When an O atom (bonded to 1 In and 2 Ga; 2.48 Å from the defect) at interstitial H (charge -1; as H on metal; nearest metals Ga at 1.6 Å, Ga at 1.8 Å, Ga at 2.6 Å, Zn at 2.7 Å and Zn at 3.4 Å) in low-density a-InGaZnO4 (ρ = 5.24 g/cm³) is calculated with LAK on r2SCAN geometries (remark: such values missed their lab check; a learned potential made the glass; usually not the lowest form at this charge), the ¹⁷O quadrupolar coupling constant C_Q is 4.81 MHz.